Simulation summary

With rev-vdW-DF2, we obtain for MoBr4 adsorbed on Mo(110) with an H precoverage of 10.7 nm⁻² (supercell area of 1.12 nm²) (remark: it may split as it lands) a shortest bond from adsorbate Mo to surface Mo of 2.56 Å, a shortest bond from adsorbate Br to surface Mo of 2.74 Å and a longest Mo-Br bond length within the adsorbate of 2.83 Å.